First-principles data

gaseous P(CF3)3⁺, doublet, cation of: tris(trifluoromethyl)phosphine | ωB97X-D3(BJ) | zero-point energy E_ZP 1.224 eV
free pair of neutral arsenic and rubidium atoms, lowest electronic state obtained, classical binary collision, repulsive part of the potential only, energy in the centre-of-mass frame | scalar-relativistic PBE0 (remark: not checked against measurements) | MTCS at 100 eV 4.52 Å² | MTCS at 300 eV 2.71 Å² | MTCS at 1000 eV 1.45 Å² | MTCS at 3000 eV 0.760 Å²
gaseous Pt(PMe3), name: (trimethylphosphine)platinum | ωB97X-D3(BJ) | Pt–P interatomic distance 2.103 Å
acetone adsorbed on Si(100)-(2×1), with one OH and one H on each dimer, and every OH on the same side of the row, coverage 0.85 per nm², reacted: C3H7O (with H from the surface, on Si) | rev-vdW-DF2//r²SCAN+rVV10 (remark: not checked against measurements; other products may be lower) | reactive adsorption energy from the gas (negative if exothermic) -1.57 eV
SiI2OCH(CH2N(CH3)2)(CH3)* → dmap* + SiI2* on Ni-terminated δ-Ni2Si(100) (b < a < c), dmap: 1-dimethylamino-2-propoxide | harmonic transition-state theory on r²SCAN+rVV10//rev-vdW-DF2 (remark: the same calculation in rev-vdW-DF2 missed its lab check on barriers; a lower path, on which other bonds change too, may exist) | decadic logarithm of the forward rate coefficient in s⁻¹ at 200 °C -2.7 | decadic logarithm of the forward rate coefficient in s⁻¹ at 300 °C 0.0 | decadic logarithm of the forward rate coefficient in s⁻¹ at 400 °C 1.9
amorphous Ta2O5 with 4.7 OH per 100 Å² of surface, reaction O-H* + Hf(NMe2)4 → O-Hf(NMe2)3* + HNMe2 (Hf(NMe2)4 = tetrakis(dimethylamido)hafnium) at a full inhibitor layer of trimethoxy(propyl)silane (bound by Si(nPr)(OMe)3 + H* → SiC5H13O2* + CH4O; 1.6 per nm²), A = 1.27 nm², P = 10 Pa | transition-state theory on ωB97M-V//r²SCAN+rVV10 (remark: not checked against measurements; one patch of a glass that a learned potential made; other bonds change too; the slab has a lower form; with estimated vibrations) | log₁₀ of the net reaction rate per surface site (s⁻¹) at 150 °C, side reactions ignored 4.1 | log₁₀ of the net reaction rate per surface site (s⁻¹) at 250 °C, side reactions ignored 4.1 | log₁₀ of the net reaction rate per surface site (s⁻¹) at 350 °C, side reactions ignored 4.0
wet-etch step in which aqueous H2O2 breaks the Si-O bond of the SiO2 cluster model Si(OSiH3)3-OH while keeping its own O-O bond, extra explicit waters: 3, etchant: 1 M, mechanism: associative | B3LYP-D4/C-PCM (remark: this method missed its lab check) | ΔG at 25 °C from the lower to the upper of the two points defining the ωB97M-V barrier 90.1 kJ/mol
4H-SiC, W in an interstitial position, 4H polytype, charge +1, spin 1/2, about C3v symmetry, nucleus: C with 4 Si at 1.82 to 2.05 Å and 1 W at 2.19 Å, 2.19 Å from the atom with the most spin, mean of 3 alike | DD-PBE0 on HSE06 geometries | ¹³C isotropic hyperfine parameter a_iso -0.19 MHz | dipolar part of the ¹³C hyperfine interaction, (A∥ − A_iso)/2 5.49 MHz | local spin population from Voronoi analysis 0.067 electrons
thermal ALD of Al3Sc on Al/Sc-terminated Al3Sc(111) from ScCp3, then AlCl3, then H2, doses: 10 Pa for 2 s then 100 Pa for 10 s then 100 Pa for 10 s, with 5 s purges | a mean-field microkinetic model on RPBE//rev-vdW-DF2 (worse than guessing on published processes) (remark: this model missed its lab check; the precursor already loosens a ligand as it lands; the model has no sink for the precursor's carbon, so any that stays limits growth; saturation is unsure, as dense layers rebuild the surface; no growth of Al3Sc, with solid ScCl3 favoured; that may be false, as this functional puts deposition too far uphill) | net areal density of Al atoms added per cycle at 100 °C -0.17 atoms/nm² | net areal density of Sc atoms added per cycle at 100 °C -0.057 atoms/nm²
MgO, Cu in an interstitial position, under the most favourable growth conditions for the dopant, Δμ_Cu = 0 eV relative to the elemental phase | r²SCAN with HSE06 band edges (remark: a lower state may be missing; not checked against measurements) | defect formation energy ΔH_D,q (q = +2, E_F = E_V) 2.45 eV | defect formation energy ΔH_D,q (q = +1, E_F = E_V) 3.63 eV | formation energy (E_F = E_g/2) 6.90 eV
reaction Ru(PhEt)(chd)* → Ru(cyclo[C(CHCH3)CHCHCHCHCH])(chd)* + H* on Ru(0001) precovered with 7.5 NH per nm², 1.59 nm² cell, PhEt: ethylbenzene, chd: 1,3-cyclohexadiene | r²SCAN+rVV10//rev-vdW-DF2 (remark: the same calculation in rev-vdW-DF2 missed its lab check on clean surfaces' barriers; it binds differently on the clean surface) | ΔE_a,app (covered − clean), with gas-phase reference states 1.14 eV
w-Ga0.75Sc0.25N:B with B at 12.5% of cation sites, zero stress, one Ga30Sc12B6N48 special quasirandom structure (SQS) | r²SCAN+rVV10 | mean Born effective charge of nitrogen at right angles to the c axis -2.76 e | average Born effective charge of N along the c axis -2.94 e
bare (110) face of tungsten, Mo(CO)6 adsorbed on a full inhibitor layer of butylphosphonic acid (bound by BuPO3H2 → PC4H10O3* + ½ H2; 5.4 per nm²), 1.48 nm² periodic slab model | transition-state theory on optB88-vdW//r²SCAN+rVV10 (remark: not checked against measurements; with estimated vibrations) | Arrhenius E_des for intact molecular desorption at 250 °C 0.57 eV | log10 of the rate coefficient for molecular desorption in s⁻¹ at 150 °C 9.6 | log10 of the rate coefficient for molecular desorption in s⁻¹ at 250 °C 10.9 | log10 of the rate coefficient for molecular desorption in s⁻¹ at 350 °C 11.8
Rh (Fm-3m), Cu migration by the vacancy mechanism, path: the lowest for long-range travel, on Rh's site, paired with a vacancy of Rh | PBEsol (remark: a rival form or path lies close; this method missed its lab check) | E_m(ΔV/V_0 = -1.5%, hydrostatic strain) 1.806 eV | E_m(ΔV/V_0 = +1.5%, hydrostatic strain) 1.700 eV | E_m at -2% biaxial (111) in-plane strain, most favourable orientation 1.835 eV | E_m at +2% biaxial (111) in-plane strain, most favourable orientation 1.614 eV | E_m under [100] uniaxial stress at -1% strain (most favourable orientation) 1.715 eV | E_m under [100] uniaxial stress at +1% strain (most favourable orientation) 1.640 eV
a shorted capacitor of tetragonal (P4mm) PbTiO3 (001) between Ag(001) electrodes, 17 cation planes thick, ending in TiO2, fcc Ag strained to fit the film, abrupt single-domain model | PBEsol with a finer k-mesh on r²SCAN+rVV10 geometries (remark: the same calculation in HSE06 missed its lab check; the electrode is strained by up to 5.0%; carriers spilled into the film in r2SCAN+rVV10, so barriers and fields reflect a pinned band edge, not the interface) | n-type Schottky barrier with polarisation pointing away from the interface 0.68 eV | E_C − E_F at the interface that the polarisation points towards -0.46 eV | hole injection barrier at the electrode from which the polarization points away 0.91 eV | hole barrier Φ_h at the interface with positive bound polarization charge 2.06 eV
TiN(001)/monoclinic HfO2(010)/TiN(001) capacitor with excess oxygen (3.7 atoms/nm²), O atom (bonded to 1 Nb at 1.94 Å and 2 Hf at 2.05 to 2.24 Å; bonded to the added Nb; 4.3 Å into the monoclinic HfO2(010) from the electrode's outer plane) at Nb on Hf's site (2.9 Å into the monoclinic HfO2(010) from the electrode's outer plane) in a stack | PBEsol ΔSCF on r²SCAN geometries (remark: atoms' shifts narrowly missed their lab check; one small model of the interface; the shift's zero is unsure by a few tenths of an eV) | binding-energy shift of the O 1s photoelectron line from its mean position in defect-free m-HfO2(010) at 3–5.5 Å from the metal -0.28 eV | initial-state term of ΔE_B(O 1s) relative to the mean E_B at 3–5.5 Å from the metal in defect-free monoclinic HfO2(010) 0.07 eV | screening part of the O 1s XPS chemical shift, measured from the mean line position 3–5.5 Å away from the metal in (010)-oriented monoclinic HfO2 with the defect absent -0.35 eV
free pair of neutral krypton and niobium atoms, lowest-energy electronic solution found, vs. two non-interacting atoms | scalar-relativistic MP2 (remark: not checked against measurements) | interaction energy at a separation of 0.9 Å 296.0 eV | interaction energy at a separation of 1 Å 195.0 eV | interaction energy at a separation of 1.1 Å 129.5 eV | interaction energy at a separation of 1.2 Å 87.49 eV | interaction energy at a separation of 1.3 Å 58.95 eV | interaction energy at a separation of 1.4 Å 40.08 eV
α-cristobalite SiO2(101) with a single-silanol density of 4.9 nm⁻², band of the Mo-N stretch of NH2 bonded to Mo (mixed with the wag of NH2 bonded to Mo; one mode per cell) at the reacting site after the step O-MoCl4* + NH3 → O-MoCl3(NH2)* + HCl (earlier: MoCl5 binds at O-H and loses Cl as HCl), slab model with a cell area of 1.6 nm² | r²SCAN+rVV10 (remark: the product may have lower forms) | mean bond distance of the stretching bonds 1.917 Å | Cartesian force constant of the bonded pair projected onto the bond axis 19.6 eV/Å² | share of the assigned vibration in the band 50 %
reactant complex of the gas-phase oxidative addition Rh(C2H4)Cp + NH3 → RhH(C2H4)(NH2)Cp, total electron spin 0 | PBE0-D3(BJ)//ωB97X-D3(BJ) (remark: not checked against measurements) | relative enthalpy ΔH at 298 K (isolated reactants taken as zero) -106.9 kJ/mol
short-circuited W(110)/Hf0.5Zr0.5O2(001)/W(110) capacitor with a polar Pca2_1 film, 8 cation planes thick, ordered alloy, bcc W strained to fit the film, abrupt single-domain model, polarization counted from cubic fluorite, with 1/2 F added for each outermost cation at its top interface, at the bottom electrode | r²SCAN+rVV10 (remark: this method missed its lab check; includes any change in the interface's bonding) | ferroelectric modulation of the electron barrier height (polarisation away from minus towards the electrode) -0.19 eV | electron barrier change ΔΦ_n upon switching, scaled to the thick-film limit (polarization away from the electrode minus toward it) -0.17 eV | λ_eff -0.014 Å
gas-phase ion-pair formation e⁻ + Hf(CH2SiMe3)Cl3 → Hf(CH2SiMe3)Cl2⁺ (rearranged) + Cl⁻ + e⁻ | PBE0-D3(BJ)//ωB97X-D3(BJ) (remark: not checked against measurements) | thermochemical threshold at 0 K 7.50 eV
monolayer of WSe2, recoil ejection of Se from the surface, kick 25° from the outward normal at a random open azimuth to the Se atom, which has 3 Se-W bonds to the surface and is outermost, 1.51 nm² cell at 0 K, one trajectory after a recoil of 6.472 eV | r²SCAN molecular dynamics | peak restoring force on Se 3.73 eV/Å | Se height change z − z_0 at the peak restoring force 0.67 Å | θ_exit (from the surface normal, as the Se comes clear) 32 deg | kinetic energy of Se parallel to the surface at the moment of escape 0.12 eV | slab kinetic energy at the moment of Se escape 0.51 eV | Δr_max of the slab atoms as the ejected Se comes clear 0.18 Å
ZnS (F-43m), slip by 1/2[1-10] on (111), in the shuffle set, with 10×10²⁰ free electrons per cm³ | PBEsol on r²SCAN geometries (remark: not checked against measurements) | unstable stacking fault energy γ_usf with in-plane relaxation also allowed 638 mJ/m²
hexagonal ZnO (P63mc) with La substituting for 6.25% of the Zn atoms (2.6×10²¹ cm⁻³), periodic neutral impurities, r2SCAN lattice of the undoped host, spin-orbit coupling neglected | r2SCAN (remark: the same calculation in HSE06 missed its lab check) | calculated electron-induced band gap change in the pristine host (jellium model, equal carrier density) -0.057 eV | blue shift of the absorption edge of the undoped host at the same electron concentration in jellium 1.958 eV | optical effective mass for the same electron doping modelled by a uniform neutralising background instead of dopants 0.583 mₑ | Drude plasma frequency of the pristine host with the same electron concentration and a uniform compensating background 2.50 eV